Q: What does PBEsol give for cerium(III) nitride (CeN) in Fm-3m?
A: The magnetic moment per atom is 0.00 μB/atom.

Task: estimate the r2SCAN+U+V (U and V by linear response) result for Cr5F12 in C222 (element: Cr).
Answer: largest atomic magnetic moment from r²SCAN+U+V 3.16 μ_B

Q: What does r²SCAN give for Li2Ca6Fe2N5 in C2/m?
A: The E_form is -0.74 eV atom⁻¹.

Task: estimate the PBE result for Ba2NCl in R-3m.
Answer: magnetic moment per atom 0.00 μB/atom

Q: What does r2SCAN+rVV10 give for RbRh2VSe6 in C2/m (remark: the magnetic order is undecided)?
A: The maximum local magnetic moment is 1.69 μ_B, the volume magnetization μ0M is 0.07 T, the magnitude of the spin polarisation of the Fermi-level density of states is 52 % and the energy gain of the FM state over the most stable alternative spin configuration is 1 meV per magnetic atom.

Q: What does r2SCAN+U give for Bi2AlCrO6 in P2_1/c?
A: The atomic volume is 11.3 Å³ per atom.

Task: estimate the r²SCAN result for BaZn2F6 in P63/mcm.
Answer: magnetic moment per atom 0.00 μB/atom

Task: estimate the r²SCAN result for Mn5Al8 in I4/mmm.
Answer: magnetic moment per atom 0.43 μB/atom